Computed values

| compound | theory | remark | result |
|---|---|---|---|
| amorphous Ta<sub>0.72</sub>Hf<sub>0.15</sub>Zr<sub>0.13</sub>O<sub>2.36</sub> | r2SCAN+rVV10 | a learned potential made the glass; this method failed its lab check; its conductivities tend to be low | thermal conductivity at 600 K from Allen-Feldman theory 0.864 W m-1 K-1 |
| amorphous N<sub>0.31</sub>H<sub>0.26</sub>Si<sub>0.23</sub>C<sub>0.2</sub> (2.621 g/cm3) | r2SCAN+rVV10 | a learned potential made the glass; this method failed its lab check; its conductivities tend to be low | thermal conductivity at 600 K from Allen-Feldman theory 1.47 W m-1 K-1 |
| amorphous Zr<sub>0.93</sub>Hf<sub>0.07</sub>O<sub>2</sub> | r2SCAN+rVV10 | a learned potential made the glass; this method failed its lab check; its conductivities tend to be low | thermal conductivity at 600 K from Allen-Feldman theory 1.21 W m-1 K-1 |
| amorphous Al<sub>0.62</sub>Si<sub>0.38</sub>O<sub>x</sub>N<sub>y</sub> (N/(N+O) = 0.5) | r2SCAN+rVV10 | a learned potential made the glass; this method failed its lab check; its conductivities tend to be low | thermal conductivity at 600 K from Allen-Feldman theory 1.74 W m-1 K-1 |
| an amorphous solid of 80.0% TeO2, 20.0% Li2O by moles | r2SCAN+rVV10 | a learned potential made the glass; this method failed its lab check; its conductivities tend to be low | thermal conductivity at 600 K from Allen-Feldman theory 0.589 W m-1 K-1 |
| amorphous As<sub>0.5</sub>Se<sub>0.5</sub> | r2SCAN+rVV10 | a learned potential made the glass; this method failed its lab check; its conductivities tend to be low | thermal conductivity at 600 K from Allen-Feldman theory 0.151 W m-1 K-1 |
| amorphous Hf<sub>0.75</sub>Al<sub>0.25</sub>O<sub>1.875</sub> | r2SCAN+rVV10 | a learned potential made the glass; this method failed its lab check; its conductivities tend to be low | thermal conductivity at 100 K from Allen-Feldman theory 0.381 W m-1 K-1; thermal conductivity at 150 K from Allen-Feldman theory 0.540 W m-1 K-1; thermal conductivity at 200 K from Allen-Feldman theory 0.666 W m-1 K-1; thermal conductivity at 250 K from Allen-Feldman theory 0.760 W m-1 K-1; thermal conductivity at 400 K from Allen-Feldman theory 0.918 W m-1 K-1; thermal conductivity at 500 K from Allen-Feldman theory 0.968 W m-1 K-1 |
| amorphous Si<sub>0.51</sub>Al<sub>0.49</sub>O<sub>x</sub>N<sub>y</sub> (N/(N+O) = 0.31) | r2SCAN+rVV10 | a learned potential made the glass; this method failed its lab check; its conductivities tend to be low | thermal conductivity at 100 K from Allen-Feldman theory 0.485 W m-1 K-1; thermal conductivity at 150 K from Allen-Feldman theory 0.757 W m-1 K-1; thermal conductivity at 200 K from Allen-Feldman theory 0.963 W m-1 K-1; thermal conductivity at 250 K from Allen-Feldman theory 1.12 W m-1 K-1; thermal conductivity at 400 K from Allen-Feldman theory 1.38 W m-1 K-1; thermal conductivity at 500 K from Allen-Feldman theory 1.47 W m-1 K-1 |
| amorphous La<sub>0.72</sub>Al<sub>0.28</sub>O<sub>1.5</sub> | r2SCAN+rVV10 | a learned potential made the glass; this method failed its lab check; its conductivities tend to be low | thermal conductivity at 600 K from Allen-Feldman theory 0.814 W m-1 K-1 |
| amorphous Al<sub>0.75</sub>Y<sub>0.25</sub>O<sub>1.5</sub> | r2SCAN+rVV10 | a learned potential made the glass; this method failed its lab check; its conductivities tend to be low | thermal conductivity at 100 K from Allen-Feldman theory 0.486 W m-1 K-1; thermal conductivity at 150 K from Allen-Feldman theory 0.738 W m-1 K-1; thermal conductivity at 200 K from Allen-Feldman theory 0.930 W m-1 K-1; thermal conductivity at 250 K from Allen-Feldman theory 1.07 W m-1 K-1; thermal conductivity at 400 K from Allen-Feldman theory 1.31 W m-1 K-1; thermal conductivity at 500 K from Allen-Feldman theory 1.39 W m-1 K-1 |
| amorphous Si<sub>0.87</sub>Ca<sub>0.13</sub>O<sub>x</sub>N<sub>y</sub> (N/(N+O) = 0.43) | r2SCAN+rVV10 | a learned potential made the glass; this method failed its lab check; its conductivities tend to be low | thermal conductivity at 600 K from Allen-Feldman theory 1.24 W m-1 K-1 |
| amorphous Si<sub>0.7</sub>Zr<sub>0.21</sub>B<sub>0.09</sub>O<sub>x</sub>N<sub>y</sub> (N/(N+O) = 0.16) | r2SCAN+rVV10 | a learned potential made the glass; this method failed its lab check; its conductivities tend to be low | thermal conductivity at 600 K from Allen-Feldman theory 0.943 W m-1 K-1 |